DFT results

With TASK, we obtain for orthorhombic CuV (space group Cmmm) a density of states within about 0.2 eV of the Fermi energy of 0.996 states/eV per atom and an average Fermi velocity of 2.968 10⁵ m/s.
With HSE06, we obtain for orthorhombic AlIr2Mg2 (space group Immm) a density of states within about 0.2 eV of the Fermi energy of 0.246 states/eV per atom.
With WC, we obtain for tetragonal NbZrN2 (space group P4/mmm) (+1.12% shear, axes [110] and [001]) a density of states within about 0.2 eV of the Fermi energy of 0.451 states/eV per atom and an average Fermi velocity of 8.269 10⁵ m/s.
With r²SCAN+rVV10, we obtain for tetragonal CuNiRhTa (space group I-4m2) a density of states within about 0.2 eV of the Fermi energy of 0.434 states/eV per atom and an average Fermi velocity of 4.912 10⁵ m/s.
Calculations on cubic Ag6Mg2B (space group Fm-3m) (in the unit cell of Mg2Pt6B) with rSCAN yield a density of states within about 0.2 eV of the Fermi energy of 0.228 states/eV per atom.
Calculations on orthorhombic AlMo (space group Pmma) with LDA yield a density of states within about 0.2 eV of the Fermi energy of 0.576 states/eV per atom and an average Fermi velocity of 5.351 10⁵ m/s.
With HISS, we obtain for delta′-NbN (space group P63/mmc) (uniaxial ε_[1-100] = +1.5%, ε⊥ = 0) a density of states within about 0.2 eV of the Fermi energy of 0.116 states/eV per atom, a strain-induced change in total energy of 5.089 meV per atom and an applied uniaxial stress (σ > 0 for tension) of 10.29 GPa.
With HSE06, we obtain for Ta5Rh2 (space group I4/mmm) a density of states within about 0.2 eV of the Fermi energy of 0.667 states/eV per atom.
Calculations on Mn3Rh (space group Pm-3m) with r2SCAN yield a density of states within about 0.2 eV of the Fermi energy of 1.358 states/eV per atom and an average Fermi velocity of 3.322 10⁵ m/s.
Calculations on hexagonal NiRu5 (space group P-6m2) (+3.6% [1-100] uniaxial strain) with PBEsol yield a density of states within about 0.2 eV of the Fermi energy of 0.967 states/eV per atom, a strain-induced change in total energy of 22.63 meV per atom and an applied uniaxial stress (σ > 0 for tension) of 15.27 GPa.
With HSE06, we obtain for ReFePd (space group P3m1) (remark: not the ground state; doubtful) a density of states within about 0.2 eV of the Fermi energy of 0.627 states/eV per atom, an average Fermi velocity of 5.367 10⁵ m/s, a Hill-averaged shear modulus GH of 109.1 GPa, an aggregate Young's modulus Y (VRH) of 289.0 GPa, a c11 of 486.8 GPa and a c12 of 278.7 GPa.
Calculations on Ba2Zn3Si (space group P-6m2) with r2SCAN yield a density of states within about 0.2 eV of the Fermi energy of 0.492 states/eV per atom, an isotropically averaged Drude plasma energy of 3.649 eV, an intraband plasma energy for polarisation parallel to the basal plane of 4.293 eV, an intraband plasma frequency ωp (E ∥ c) of 1.756 eV, a ρ0λ averaged over transport directions of 22.63 10⁻¹⁶ Ω m² and a ρλ perpendicular to the c-axis of 17.28 10⁻¹⁶ Ω m².